Sc migration along the hcp Ru (11-22)[1-100] symmetric tilt GB; RPBE (remark: the same calculation in r2SCAN missed its lab check); diffusion activation energy along [1-100], including any defect formation 3.90 eV; diffusion activation energy along [11-2-3], including any defect formation 3.37 eV; activation energy difference relative to bulk diffusion, along the easiest direction -1.09 eV; E_a,gb(min) − E_a,bulk + ΔE_seg -1.60 eV
W diffusion along the Σ7 (321)[-111] symmetric tilt grain boundary in fcc Ir; PBEsol (remark: the same calculation in r2SCAN missed its lab check); diffusion activation energy along [-111], including any defect formation 3.08 eV; diffusion activation energy along [1-45], including any defect formation 3.08 eV; activation energy difference relative to bulk diffusion, along the easiest direction -2.08 eV; E_a,gb(min) − E_a,bulk + ΔE_seg -2.09 eV
O diffusion along the Σ19 (331)[1-10] symmetric tilt grain boundary in fcc Cu; r2SCAN (remark: this method missed its lab check); diffusion activation energy along [1-10], including any defect formation 0.16 eV; diffusion activation energy along [11-6], including any defect formation 1.21 eV; activation energy difference relative to bulk diffusion, along the easiest direction -0.43 eV; E_a,gb(min) − E_a,bulk + ΔE_seg -1.47 eV